First-principles data

HISS gives interstitial O near the interface of amorphous HfO2 on monolayer WSe2 (6.8 Å into the amorphous HfO2 from interface 2, bonded to 3 Hf at charge 0, bonded to 3 Hf at charge -2) (remark: one site in one model; shallow levels aren't counted; its depth differs with its charge) a charge state stable throughout the bandgap of single-layer WSe2 of -2 e.